Simulation summary

We ran N12 on Cd on the Ga site (site 1 of 3) in Mg-Cu-Ga compound Mg$_{2}$CuGa$_{8}$ (space group Cmmm, orthorhombic) (substituted fraction x = 1/24) (remark: doubtful: it includes the strain energy of another functional's geometry) and found that its substitution energy E$_{sub}$ is 0.3 eV.
When Pt substituting for Rh in SrRh2O6 (space group P-31m) (1 in 6) is calculated with GGA-PBEsol, the lattice constant a is 5.203 Å, the c-axis lattice parameter is 5.190 Å, the average of the 6 shortest interatomic distances from the doping site is 1.963 Å and the relative variation of the volume per atom is 0.872 %.
We ran AM05 on the (101) surface of Nb5S4 (space group I4/m) (9.3 Å film) (remark: doubtful: it includes the strain energy of another functional's geometry) and found that its surface energy is 1.7 J/m2.
We ran r2SCAN+SOC on Sc on the Ca site (12-fold site) in Ca$_{3}$Pd$_{9}$B$_{2}$Ge (space group P$\bar{3}$, trigonal) (substituted fraction x = 1/9) (remark: doubtful: it includes the strain energy of another functional's geometry) and found that its substitution energy E$_{sub}$ is -0.7 eV.
We ran HSE on Sc4PdZnGa2 (space group R-3m) and found that its theoretical electronic band gap is 0.0 eV.
We ran GGA-PBEsol on a neutral Ga antisite on the Sn site in Mg-Ga-Sn compound Mg$_{5}$GaSn (space group P4/mmm, tetragonal) (supercell size: 28 atoms, reference: pure elements) and found that its E$_{form}$ is 0.3 eV.
We ran SevenNet-0 (machine-learned potential) on Ga on the In site (site 2 of 2) in KInBr$_{3}$ (potassium indium bromide) (space group P$\bar{3}$, trigonal) (substituted fraction x = 1/8) and found that its substitution energy E$_{sub}$ is 0.1 eV.
When Ti substituting for Sb in RhSbO4 (space group P21/c) (25% Ti) is calculated with DSH (remark: doubtful), the theoretical largest energy gap near the Fermi level is 1.071 eV.
We ran r²SCAN on Ga on the Ti site in TiWO$_{5}$ (titanium tungsten oxide) (space group Pmm2, orthorhombic) (doped with 25% gallium) and found that its lattice constant a is 3.755 Å, its cell length b is 12.80 Å, its c-axis lattice parameter is 3.757 Å, its average of the 2 shortest interatomic distances from the doping site is 1.865 Å and its relative variation of the volume per atom is -1.569 %.
When the V-W-Mo-Ru compound VWMoRu (space group F$\bar{4}$3m, cubic) is calculated with PBEsol+DMFT, the maximum long-time d-shell magnetic moment in the paramagnetic phase is 0.278 Bohr magnetons, the highest instantaneous on-site magnetic moment of the d electrons is 1.868 Bohr magnetons and the quasiparticle mass enhancement is 1.195.
When the (11-20) surface of Ta2NbSiC4 (space group P3m1) (8.2 Å film) is calculated with r²SCAN, the density of states within about 0.2 eV of the Fermi energy is 0.359 states/eV per atom.
When the Fe-Pt-Pd-Ni compound FePtPd$_{6}$Ni$_{8}$ (space group Cmmm, orthorhombic) is calculated with SOGGA (remark: doubtful: it includes the strain energy of another functional's geometry), the enthalpy of mixing ΔH$_{mix}$ from the I4/mmm end members PtPd$_{3}$Ni$_{4}$ and FePd$_{3}$Ni$_{4}$ is 2.711 meV/atom.
We ran HSEsol+SOC on the (1 0 1) facet of BaZnTiSe$_{4}$ (barium zinc titanium selenide) (space group P4/nbm, tetragonal) (t$_{film}$ = 9.6 Å) and found that its theoretical smallest valence-to-conduction band gap at the same k-point is 2.423 eV.
When the (100) surface of alpha-Sr2VO4 (space group I4/mmm) (7.6 Å film) is calculated with r²SCAN, the surface energy is 1.1 J/m2.
We ran GGA-PBEsol on the (0 0 1) facet of BaPt$_{4}$Si$_{4}$ (barium platinum silicide) (space group I4/m, tetragonal) (t$_{film}$ = 9.2 Å) and found that its theoretical electronic band gap is 0.0 eV.
We ran PET-OMAD-S (machine-learned potential) on a neutral vacancy on the Sb sublattice (4-fold site) in Ca$_{2}$Pd$_{4}$InSb$_{3}$ (calcium palladium indium antimonide) (space group P$\bar{4}$m2, tetragonal) (supercell size: 30 atoms, reference: pure elements) and found that its E$_{form}$ is 2.2 eV.
When the (10$\bar{1}$0) facet of WTiC$_{2}$ (tungsten titanium carbide) (space group P31m, trigonal) (t$_{film}$ = 5.9 Å) is calculated with HSE, the theoretical electronic band gap is 0.0 eV.
We ran r²SCAN on the (110) surface of RuRh3 (space group P4/mmm) (7.5 Å film) and found that its work function φ is 5.1 eV.
We ran r2SCAN+rVV10 on the (1 0 0) facet of RbBaBr$_{3}$ (rubidium barium bromide) (space group Pmmn, orthorhombic) (t$_{film}$ = 12.2 Å) and found that its surface energy is 0.3 J/m2.
We ran r²SCAN on the (010) surface of La6PSb5 (space group C2/m) (6.8 Å film) and found that its surface energy is 1.0 J/m2.
When RbTl$_{2}$ClBr$_{2}$ (space group Cm, monoclinic) is calculated with HSE, the theoretical electronic band gap is 3.7 eV.
When the Sr-Ir-Zn compound SrIrZn$_{2}$ (space group P6$_{3}$/mmc, hexagonal) is calculated with SevenNet-l3i5 (machine-learned potential), the wavenumber of the lowest-lying optical phonon at the Brillouin zone centre (negative if imaginary) is 27.18 cm^-1.
We ran r²SCAN on the (0 0 1) facet of Ta-Mo compound Ta$_{2}$Mo$_{5}$ (space group I4/mmm, tetragonal) (t$_{film}$ = 11.1 Å) and found that its average nearest-neighbor distance is 2.712 Å, its film thickness measured between the outermost atomic centers is 9.360 Å and its minimum atomic pair distance r$_{min}$ is 2.692 Å.
When a neutral Ge antisite on the vanadium site (site 1 of 4) in V$_{6}$WGe (vanadium tungsten germanide) (space group Amm2, orthorhombic) (supercell size: 32 atoms, reference: pure elements) is calculated with GGA-PBEsol, the E$_{form}$ is -1.0 eV.
When a neutral Pd vacancy (14-fold site) in Pd3Ni3Ag2Sn4 (space group P2/m) (24-atom cell) is calculated with r²SCAN, the density of states within about 0.4 eV of the Fermi energy is 0.382 states/eV per atom.
We ran HISS on the (001) surface of BaCuSnSb (space group Cmcm) (12.0 Å film) (remark: doubtful: it includes the strain energy of another functional's geometry) and found that its surface energy is 0.5 J/m2.
We ran PET-MAD-S 1.6 (machine-learned potential) on ordered Y$_{2}$PTe$_{0.75}$Se$_{0.25}$ (space group Imm2, orthorhombic) and found that its volume per atom is 26 Å³ per atom.
We ran vdW-DF-cx on Ir2As2TeSe (space group P21) (remark: doubtful: it includes the strain energy of another functional's geometry) and found that its ΔH$_{f}$ is -0.4 eV/atom.
When Sc$_{4}$Te$_{3}$SeCl$_{4}$ (space group Fmm2, orthorhombic) is calculated with rev-vdW-DF2, the ΔH$_{f}$ is -1.7 eV/atom.
We ran HSE on As substituting for Si (4-fold site) in SrRuSi3 (space group I4mm) (1 in 27) and found that its density of states within about 0.4 eV of the Fermi energy is 0.401 states/eV per atom.
When the (11-20) surface of Hf4ZnInC2 (space group P-6m2) (4.9 Å film) is calculated with HSE, the theoretical electronic band gap is 0.0 eV.
We ran HSE on the Sc-Pt-Ga compound Sc$_{3}$Pt$_{2}$Ga$_{3}$ (space group P$\bar{6}$2m, hexagonal) (remark: doubtful: it includes the strain energy of another functional's geometry) and found that its ΔH$_{f}$ is -1.0 eV/atom.